Calculated properties

1. β-Si3N4(0001) (NH2: 6.0 nm⁻², NH: 6.0 nm⁻²), band of the antisymmetric N-H stretch of weakly hydrogen-bonded NH2 bonded to Hf and Si (one mode per cell) at the reacting site before the step N-Hf(NH2)(NEtMe)2* + NH3 → N-Hf(NH2)2(NEtMe)* + HNEtMe (earlier: Hf(NEtMe)4 binds at N-H and loses NEtMe as HNEtMe, then NH3 replaces the grafted group's NEtMe with NH2, releasing HNEtMe), 1.5 nm² supercell: r2SCAN+rVV10 (remark: not checked against measurements) IR intensity per cell from the dynamic dipole normal to the surface 0.2 km/mol
2. surface reaction (CH3)2NNH2_ads → CH3N(CH2)NH2_ads + H_ads on Mo(110) with 5.3 × 10¹⁴ cm⁻² of preadsorbed Br, 1.12 nm² surface supercell: harmonic transition-state theory on optB88-vdW//rev-vdW-DF2 (remark: the same calculation in rev-vdW-DF2 missed its lab check on clean surfaces' barriers; any barrier to entering the layer is left out; may be too fast, as any rise to the separated fragments isn't counted) log₁₀ of the reaction probability per gas-surface collision at 300 °C, without blocking by the layer -0.3
3. reaction Rh(EtCp)(chd)* → Rh(cyclo[CH2CHCHCHCHCH])(EtCp)* + H* on Rh(211) precovered with 11.2 H per nm², 1.78 nm² cell, chd: 1,3-cyclohexadiene: harmonic transition-state theory on RPBE//rev-vdW-DF2 (remark: the barrier may be far too high, as the path may not begin at the reactant's lowest pose; only an estimate, as no saddle converged; may be too fast, as any rise to the separated fragments isn't counted; further bonds break past the saddle) log₁₀ of the reaction probability per gas-surface collision at 300 °C, without blocking by the layer -18.3
4. monoclinic HfO2 in No. 14, Al on the Hf site (AlHf), q = +1: PBEsol (partly with r2SCAN force constants) + T-matrix (remark: not checked against measurements; the defect's scattering is probably a little low; a charged defect's resonance can depend on the cell's size; the host's anharmonic force constants fit less well than usual; rough, as a distortion around the defect is nearly unstable) f_res,min from the phonon scattering phase shifts, sharp or broad resonance 1.9 THz
5. Ga-Zn-O in the amorphous phase (Ga:Zn at. ratio 2:1), Ga atom (bonded to 4 O; 3.11 Å from the defect) at interstitial H (charge -1; as a hydroxyl; nearest metals Ga at 2.4 Å, Zn at 2.5 Å, Zn at 3.1 Å, Ga at 3.1 Å and Zn at 3.2 Å): HSE06 on r2SCAN geometries (remark: such values missed their lab check; a learned potential made the glass; it may ionize in a larger cell; metals trap two of the electrons; the sign means little, as η is near 1) ⁷¹Ga quadrupolar coupling constant C_Q -21.2 MHz
6. In-Ga-O in the amorphous phase (In:Ga at. ratio 1:2), Ga atom (bonded to 4 O; 2.65 Å from the defect) at interstitial H (charge -1; as a hydroxyl; nearest metals Ga at 2.3 Å, Ga at 2.5 Å, Ga at 2.5 Å, Ga at 2.6 Å and In at 3.0 Å): HSE06 on r2SCAN geometries (remark: such values missed their lab check; a learned potential made the glass; metals trap two of the electrons, and in HSE06 such forms are almost never as stable as charge +1; includes a lasting rearrangement of the glass; the sign means little, as η is near 1) ⁷¹Ga quadrupolar coupling constant C_Q -25.7 MHz
7. ring-opening step cyclo[C(CH)CCCCH(O)]* -> CHC(C)CH(O)CC* on the Ir(100) surface: rev-vdW-DF2 (remark: this method missed its lab check) activation energy from the adsorbed reactant 0.79 eV
8. In-Ga-Zn oxide (amorphous, 1:4:1 metal atomic ratio), O atom (neighbours Ga at 1.83 Å (which has 4 O), Ga at 1.84 Å (3 O), In at 2.15 Å (5 O); 2.96 Å from the defect) at an O vacancy holding one H (charge 0; as H on metal; the missing O was bonded to 1 In and 2 Ga; nearest metals Ga at 1.7 Å, Ga at 1.9 Å, In at 2.4 Å, Ga at 3.4 Å and Zn at 3.5 Å): HSE06 on r2SCAN geometries (remark: not checked against measurements; a learned potential made the glass; it may ionize in a larger cell; this form is never the stable one in HSE06) isotropic ¹⁷O hyperfine constant a_iso -70.5 MHz, ¹⁷O HFC tensor principal value of least magnitude -61.6 MHz, principal ¹⁷O HFCC (middle in magnitude) -62.3 MHz, oxygen-17 principal hyperfine parameter A of largest magnitude -87.6 MHz
9. otherwise H-passivated (110) surface of Si, band of the scissor of SiH2 bonded to Ge and Si (one mode per cell) at the reacting site after the step Si2H6(g) → Si2H5* + H* (at two bonded surface atoms (bare Si and bare Ge)), 1.3 nm² supercell: r2SCAN+rVV10 (remark: the product may have lower forms) harmonic frequency 911 1/cm, harmonic frequency ω of the deuterated analog (D for H) 663 1/cm
10. tetragonal Os2Al3 in No. 139, freestanding 1.32 nm thick membrane with (110) surface orientation, made, thickness of 6 atomic planes: PBEsol on rescaled r2SCAN geometries (remark: this method missed its lab check on elements' work functions) work function 4.92 eV
11. In-Ga-Zn oxide (amorphous, 1:1:2 metal atomic ratio), Ga atom (neighbours O at 1.81, 1.83 and 1.83 Å; nearest metal Zn at 2.91 Å; 1.77 Å from the defect) with the most spin in its sphere at an O vacancy with one H 4.0 Å away (charge 0; as H on metal; the missing O was bonded to 2 In and 2 Zn; the metals nearest to the vacant site are Ga at 1.8 Å, In at 2.0 Å, Zn at 2.1 Å, Zn at 2.8 Å and Zn at 3.3 Å): HSE06 on r2SCAN geometries (remark: not checked against measurements; a learned potential made the glass; this method's Ga and In couplings were 30 to 70% too small in two measured radicals; the isotropic part lacks core polarization; this form is never the stable one in HSE06) A_iso(⁶⁹Ga) 827 MHz, ⁶⁹Ga hyperfine tensor eigenvalue closest to zero 772 MHz, principal ⁶⁹Ga hyperfine coupling constant of intermediate magnitude 774 MHz, principal ⁶⁹Ga hyperfine coupling constant of largest magnitude 936 MHz
12. SiO2(101) surface in the α-cristobalite phase with a silanol number of 4.9 OH/nm² (single silanols), etch step (*O)3SiF + HF(g) → (*O)2SiF2 + *OH (HF breaking the Si-O back bond; biaxially strained by +2%), 1.70 nm² supercell: rev-vdW-DF2//r2SCAN+rVV10 (remark: r2SCAN+rVV10 missed its lab check on barriers; a higher saddle may lie on the way) forward barrier from the adsorbed state 1.46 eV, transition-state energy relative to the separated reactants 0.78 eV, reverse barrier height 0.80 eV
13. vacancy on the Ga site near the interface of Al2O3 and As-terminated In0.5Ga0.5As (001), In0.5Ga0.5As side of interface 1 (upper As-terminated (001) face, against Al2O3), 8.3 Å deep, coordinated by 4 As: TASK (remark: one site in one model; not converged with the cell's size; a broken-symmetry spin state; the same calculation in HSE06 missed its lab check) disproportionation energy U_eff for 2 D^q → D^(q+1) + D^(q−1), q = -2 0.36 eV
14. a-HfO2-coated WSe2 monolayer, Hf atom (bonded to 6 O at 1.97 to 2.29 Å; 3.3 Å from the defect's centre; 3.2 Å into the amorphous HfO2 from the interface) at an O vacancy with added F (charge +1; 0.5 Å into the amorphous HfO2 from the interface) in a stack: HSE06 ΔSCF on HSE06+D3(BJ) geometries (remark: atoms' shifts narrowly missed their lab check; one small model of the interface; includes a wider rearrangement of the stack; atoms move off their sites; the frozen core made Hf's shifts 21% too large in test molecules) Hf 4f core-level shift with respect to the mean binding energy in the interior of a-HfO2 without the defect -0.21 eV
15. an extra Mo atom in amorphous Al3O3N, charge +2, mean over cells: r²SCAN (remark: a learned potential made the glass) Mo Bader charge, transition-state configuration of migration 1.30 e, N↑ − N↓ at the saddle point of migration 4 Bohr magnetons, d_min(Mo–X), X = any atom, migration saddle point 2.05 Å, deformation energy of the glass at the diffusion transition state 5.33 eV
16. wurtzite GaN, Si on the Ga site next to a native N interstitial (Si_Ga–N_i), charge +1, Cs symmetry, local vibrational mode: the highest of 11, mainly a stretch of N-N: PBEsol at r2SCAN's lattice harmonic vibrational frequency 1278 1/cm